Simulation summary

Task: estimate the r²SCAN+rVV10 result for t-HfO2:In (P42/nmc) with 12.5% In on the cation sublattice and 3.12% charge-compensating V_O on the O sublattice (fully relaxed, single Hf28In4O62 SQS) (remark: the tetragonal cell is distorted, and is tetragonal only on average).
Answer: CN_eff(In) 6.3, mean bond length at In sites 2.195 Å, CN_eff(Hf) 6.7, mean bond length at Hf sites 2.136 Å, CN_eff(O) 3.5 and mean bond length at O sites 2.143 Å

Q: What does r²SCAN+rVV10 give for tetragonal (P42/nmc) ZrO2 with In on 12.5% of the cation sites and Ta on 12.5% of the cation sites (stress-free, one quasi-random Zr24In4Ta4O64 cell)?
A: The CN_eff(In) is 5.9, the mean bond length at In sites is 2.171 Å, the CN_eff(Zr) is 6.4, the mean bond length at Zr sites is 2.141 Å, the CN_eff(Ta) is 5.4 and the mean bond length at Ta sites is 1.984 Å.

Task: estimate the r²SCAN+rVV10 result for P21/c HfO2 with 6.25% of the cations replaced by In, charge-balanced by O vacancies at 1.56% site concentration (on a (001) polar-phase template at +2% epitaxial strain, in its own energetically favored orientation, one Hf30In2O63 quasirandom configuration).
Answer: CN_eff(In) 6.0, mean bond length at In sites 2.164 Å, CN_eff(Hf) 6.6, mean bond length at Hf sites 2.122 Å, CN_eff(O) 3.4 and mean bond length at O sites 2.126 Å

Task: estimate the r²SCAN+rVV10 result for rutile-type TiO2 with 2 substitutional In on the Ti sublattice and 2 interstitial H per 8-formula-unit cell (lowest arrangement found, stress-free, space group Ima2) (remark: not checked against measurements).
Answer: CN_eff(In) 6, greatest distance of any In atom from its ideal site 0.01 Å, greatest distance of any O atom from its ideal site 0.16 Å, average distance from H to its bonded neighbors 0.972 Å, shortest H–ligand distance 0.972 Å and CN_eff(H) 1

Task: estimate the r²SCAN+rVV10 result for tetragonal HfO2:In,Ta (P42/nmc, 12.5% In and 12.5% Ta relative to all cations) (fully relaxed, single Hf24In4Ta4O64 SQS) (remark: the tetragonal cell is distorted, and is tetragonal only on average).
Answer: CN_eff(In) 5.8, mean bond length at In sites 2.165 Å, CN_eff(Hf) 6.5, mean bond length at Hf sites 2.127 Å, CN_eff(Ta) 5.5 and mean bond length at Ta sites 1.989 Å

Task: estimate the r²SCAN+rVV10 result for rutile-type TiO2 with 1 substitutional In on the Ti sublattice and 1 interstitial H per 8-formula-unit cell (most stable arrangement identified, P1 cell fully relaxed at 0 GPa) (remark: not checked against measurements).
Answer: CN_eff(In) 6, greatest distance of any In atom from its ideal site 0.03 Å, greatest distance of any O atom from its ideal site 0.23 Å, average distance from H to its bonded neighbors 0.980 Å, shortest H–ligand distance 0.980 Å and CN_eff(H) 1

Task: estimate the r²SCAN+rVV10 result for P21/c HfO2 with 6.25% of the cations replaced by In, charge-balanced by O vacancies at 1.56% site concentration (fully relaxed, single Hf30In2O63 SQS).
Answer: CN_eff(In) 6.0, mean bond length at In sites 2.168 Å, CN_eff(Hf) 6.7, mean bond length at Hf sites 2.124 Å, CN_eff(O) 3.4 and mean bond length at O sites 2.127 Å